With r2SCAN, we obtain for Ag2Tl2F7 in Cmmm, orthorhombic a nearest neighbours (Tl–F) of 2.26 Å and a nearest neighbours (Ag–F) of 2.49 Å.
Calculations on C7H7BN2O in P2_1/c, monoclinic with r²SCAN+rVV10 yield a mean Bader charge (C) of -0.03 e, a mean Bader charge (H) of 0.19 e, a mean Bader charge (B) of 2.25 e, a mean Bader charge (O) of -1.47 e and a mean Bader charge (N) of -0.95 e.
Calculations on Cu2Rh2La3Si4 in Immm, orthorhombic with r2SCAN yield a reflectance (450 nm) of 45 %, a reflectance (550 nm) of 46 %, a reflectance (633 nm) of 53 % and a reflectance (650 nm) of 56 %.
Calculations on Cs2CaPuBr6 in Fm-3m with r²SCAN+U yield a field gradient Vzz (Cs) of -0.02 ×10²¹ V/m², a field gradient's asymmetry (Cs) of 0.00, a quadrupole coupling size (Cs) of 0.0016 MHz, a highest NQR line (Cs) of 0.0004 MHz, a field gradient Vzz (Ca) of -0.046 ×10²¹ V/m² and a field gradient's asymmetry (Ca) of 0.00.